- dissociative electron attachment to gas-phase NbF4(NCO) producing NbF4⁻ and NCO: r²SCAN-D4//ωB97X-D3(BJ) (remark: not checked against measurements) Eth (thermochemical, 0 K) 2.65 eV
- two-atom system of uncharged Rh and Au in free space, lowest electronic state found, relative to the separated-atom limit: scalar-relativistic PBE0 (remark: not checked against measurements) potential energy of interaction with the atoms 0.4 Å apart 7979.3 eV, potential energy of interaction with the atoms 0.45 Å apart 5543.3 eV, potential energy of interaction with the atoms 0.5 Å apart 3956.3 eV, potential energy of interaction with the atoms 0.6 Å apart 2168.7 eV, potential energy of interaction with the atoms 0.7 Å apart 1248.8 eV, potential energy of interaction with the atoms 0.8 Å apart 729.4 eV
- gaseous [Cu(iPr-fmd)]2, iPr-fmd: N,N'-diisopropylformamidinato: PBE0-D3(BJ) electric dipole moment 0.00 D, E_HOMO -5.12 eV, theoretical ε_LUMO − ε_HOMO 4.91 eV, zero-point vibrational energy 1143.3 kJ/mol, standard molar entropy at 298 K 707 J/(mol K), harmonic wavenumber of the strongest infrared band 1680 cm⁻¹
- amorphous multicomponent oxide with In, Ga and Zn cations in a mole ratio of 10:1:1, O atom (bonded to 3 In at 2.05 to 2.18 Å), sample 2, generated by quenching, no defect introduced: r²SCAN with semicore states (remark: such values missed their lab check; a learned potential made the glass) ¹⁷O NMR quadrupolar coupling parameter C_Q 3.75 MHz
- Y in place of Hf at the 180° domain wall on (010) in polar orthorhombic (Pca21) HfO2, with the tetragonal pattern reversed and the polar layers in register, which is locally Pbca, charge -1, defect at (0, 0, 0) of the non-polar parent's cell, one defect per 53 Å² of wall, wall moving with oxygen crossing the cation plane: LDA on r²SCAN+rVV10 geometries (remark: not checked against measurements; uncorrected for its images' field, which can attract the wall) energy barrier for the domain wall to step through the defect in the easier direction 0.897 eV, energy barrier for the domain wall to step through the defect in the harder direction 0.943 eV, highest overall energy barrier for domain-wall motion past the defect in the easier direction 0.919 eV, largest overall uphill energy for the domain wall to get past the defect, harder of the two directions 0.956 eV
- the gas-phase dissociative ionization e⁻ + (CH2SiCl2)2 → C2H3Cl4Si2 (SMILES Cl[Si]1(Cl)[CH][Si](Cl)(Cl)C1) + H⁺ + 2 e⁻, parent molecule: 1,1,3,3-tetrachloro-1,3-disilacyclobutane: PBE0-D3(BJ)//ωB97X-D3(BJ) (remark: not checked against measurements) Eth (thermochemical, 0 K) 17.74 eV
- GeH4 on fluorinated monoclinic HfO2(001) with F_br at 7.6 nm⁻², molecular adsorption, coverage 0.95 nm⁻²: r²SCAN+rVV10 (remark: not checked against measurements; one of several forms of this termination; the surface is metastable, as it has a lower form) adsorption energy, defined as E(adsorbate/surface) − E(surface) − E(free adsorbate) -0.45 eV
- gaseous RuO2Br, name: bromodioxoruthenium: ωB97X-D3(BJ) zero-point energy 0.186 eV